Calculated properties

[r2SCAN+rVV10] rhombohedral PaOBr2 in R3m, No. 160: layer thickness between outermost nuclei = 4.30 Å, layer strain when freed = 0.0 %, layer spacing in the crystal = 7.43 Å, shortest contact between layers = 3.84 Å
[r2SCAN with HSE06 band edges] monoclinic RuAsTe in P21/c, No. 14: p type limit above valence band = 0.12 eV, n type limit below conduction band = 0.07 eV